DFT results

With HSE06, we obtain for nitrogen substituting for oxygen in amorphous indium gallium oxide with In:Ga = 3:1 (at an O site originally bonded to Ga at 1.95 Å, In at 2.14 Å, In at 2.26 Å, In at 2.45 Å, Fermi level at the conduction band minimum, against ½N2 and ½O2) (remark: a learned potential made the glass; not checked against measurements, and a related check on crystals missed; one site in one model) a formation energy in charge state +1 of 5.54 eV and a formation energy in charge state -1 of 4.24 eV.
Calculations on a Ga atom (neighbours O at 1.87, 1.89 and 1.91 Å; H at 1.56 Å; nearest metal In at 2.91 Å; 1.53 Å from the defect) at an O vacancy holding one H (charge +1; as H on metal; the missing O was bonded to 1 Ga and 2 Zn; nearest metals Ga at 1.5 Å, Zn at 2.0 Å, Zn at 2.6 Å, Ga at 2.9 Å and Ga at 2.9 Å) in a-InGaZnO4 model prepared by cooling at 3 K/ps with r2SCAN (remark: such values missed their lab check; a learned potential made the glass; includes a lasting rearrangement of the glass; the sign means little, as η is near 1) yield a ⁷¹Ga quadrupolar coupling constant C_Q of 21.3 MHz and an EFG asymmetry parameter η of 0.91.